tapiolite-(Mn) (manganese(II) tantalate) by r2SCAN => net magnetization 0.00 μ_B/atom
NdMnSiF (P4/nmm) by r2SCAN (remark: 4f moments left out) => net magnetization 0.00 μ_B/atom
hexagonal HfOsP (#189) by r2SCAN => net magnetization 0.00 μ_B/atom
Ra4Sb2O (I4mm) by r2SCAN+rVV10 => net magnetization 0.00 μ_B/atom